Calculated properties

formula; space group; system; theory; distance from the B atom to its nearest neighbour, Ga (charge +1) [Å]; distance from the B atom to its nearest neighbour, As (charge -1) [Å]
ordered Ga0.875Al0.125As; F-43m; boron interstitial (B_i), ordered alloy; r²SCAN; 1.96; 1.93